DFT results

zinc-blende InP in F-43m, H in an interstitial position paired with a substitutional Si impurity at the In site (H<sub>i</sub>–Si<sub>In</sub>), charge 0, atom: P with 1 Si at 2.30 Å and 3 In at 2.59 Å, 2.3 Å from the defect by PBEsol ΔSCF on r2SCAN geometries (remark: such values missed their lab check, which had only other elements; one k-point can split like atoms by about 0.3 eV) -> change in phosphorus 2p binding energy from its perfect-crystal value 0.24 eV
zinc-blende GaP in F-43m, P vacancy defect paired with a substitutional Mg impurity at the Ga site (v<sub>P</sub>–Mg<sub>Ga</sub>), charge -2, atom: P with 3 Ga at 2.32 to 2.34 Å and 1 Mg at 2.52 Å, 2.5 Å from the defect by r2SCAN ΔSCF (remark: such values missed their lab check, which had only other elements; one k-point can split like atoms by about 0.3 eV) -> change in phosphorus 2p binding energy from its perfect-crystal value -1.07 eV, initial-state component of the phosphorus 2p XPS chemical shift, referenced to the defect-free host -1.11 eV, core-hole screening component of the phosphorus 2p XPS chemical shift vs. the defect-free crystal 0.04 eV